Simulation summary

Q: What does r²SCAN give for ScAsO₄ [Cmcm, #63]?
A: The avg. Bader vol. (Sc) is 8.6 Å³, the avg. Bader vol. (As) is 7.7 Å³ and the avg. Bader vol. (O) is 15.1 Å³.

Task: estimate the r²SCAN result for Sc₃Pt₂Sn₃ [P6̄2m, #189].
Answer: calculated band-gap energy (incl. SOC) 0.00 eV

Q: What does r²SCAN give for CdBeSe₂ [Pmn2₁, #31]?
A: The cell volume per atom is 22.3 A^3/atom.

Q: What does r²SCAN+rVV10 give for K₂ThSeS₂ [C2/m, #12]?
A: The number of electrons in occupied 3p states per K atom is 6.0, the mean energy of the filled potassium 3p states measured from the valence band edge is -12.47 eV, the number of electrons in occupied 6d states per Th atom is 2.3, the number of electrons in occupied 5f states per Th atom is 0.6, the mean energy of the filled thorium 5f states measured from the valence band edge is -0.61 eV and the number of electrons in occupied 4p states per Se atom is 4.9.